{"formula": "B2 iron monosilicide", "case": "under biaxial strain of +2% in the (110) plane", "xc": "PBEsol", "theoretical band gap [eV]": 0.00, "expt.": "FeSi (cubic): band gap 0.06 eV (approximate, at or below 100 K; gap disappears on warming)"}
{"formula": "MgCa2F6", "sg": "P-31m, #162", "case": "+3% [0001] uniaxial strain, lateral dimensions fixed", "xc": "r2SCAN", "mean nearest-neighbor separation [angstrom]": 2.101, "minimum first-shell distance around F [angstrom]": 2.052, "longest F bond length in the first coordination shell [angstrom]": 2.270}
{"formula": "cesium pentafluoroaluminate", "sg": "P4/mmm, #123", "xc": "PBEsol+D3(BJ)", "K_0 [GPa]": 35}
{"formula": "Y2NBi", "sg": "P4/nmm", "xc": "PET-OMAD-S (machine-learned potential)", "elastic modulus C44 [GPa]": 20.61, "VRH Poisson's ratio": 0.331}
{"formula": "Al2SbBi", "sg": "P-4m2", "xc": "HSE06", "theoretical smallest valence-to-conduction band gap at the same k-point [eV]": 1.133}
{"formula": "beta-magnesium pyrophosphate", "xc": "HSE06", "theoretical smallest valence-to-conduction band gap at the same k-point [eV]": 7.762}
{"formula": "Ge2Si", "sg": "I4_1/amd, #141", "xc": "PBEsol", "theoretical band gap [eV]": 0.40}
{"formula": "La2MnCoSi6", "sg": "Amm2, #38", "xc": "MACE-MPA-0 (machine-learned potential)", "lowest optical-branch frequency at the BZ center (negative for an imaginary mode) [cm⁻¹]": 91.44}
{"formula": "aluminum niobate", "sg": "F-43m, #216", "case": "at a pressure of 8 GPa", "xc": "PBEsol", "static dielectric constant ε_0": 3.8, "expt.": "AlNbO4 (C2/m) at ambient pressure: static permittivity 12 (ceramic, microwave frequency)"}
{"formula": "ordered Si0.5Sn0.5", "sg": "Imm2, #44", "case": "uniaxial strain ε = -1.5% along [001]", "xc": "PBEsol on HSE06 bands with spin–orbit coupling", "isotropic average of the electron mobility at T = 300 K [cm2/V·s]": 2738, "μ_n (⊥ stress, avg., 300 K) [cm2/V·s]": 2407, "isotropically averaged hole mobility (T = 300 K) [cm2/V·s]": 3135, "longitudinal hole mobility μ_h (along the stress, T = 300 K) [cm2/V·s]": 6076, "mean hole mobility transverse to the applied stress at 300 K [cm2/V·s]": 1665}
{"formula": "potassium cuprate(III)", "sg": "Cmcm, #63", "xc": "HSE06", "theoretical smallest valence-to-conduction band gap at the same k-point [eV]": 3.326}
{"formula": "Bi2N", "sg": "I4_1/amd, #141", "xc": "PBEsol", "theoretical band gap [eV]": 0.00}